Simulation summary

crystal; symmetry; theory; shear modulus (Hill average) [GPa]; Young's modulus (Hill average) [GPa]; elastic constant C11 [GPa]; elastic constant C12 [GPa]; elastic constant C13 [GPa]; elastic constant C33 [GPa]
HgZn6Te7; I-4m2, no. 119; MACE-MPA-0 (machine-learned potential); 19.11; 50.06; 74.69; 20.30; 36.10; 59.76